Calculated properties

MgGaAlS4 (space group P4122)
functional: HSEsol
calculated band gap: 2.21 eV

AlMoO4 (space group C2/m)
functional: HSE06
calculated band gap: 2.17 eV

Na6(C2)(CN2)2 (space group C2/m)
functional: HSE06
calculated band gap: 5.29 eV

Ba4Mn2Nb2O11 (space group I4/mmm)
functional: r2SCAN+U
calculated band gap: 1.40 eV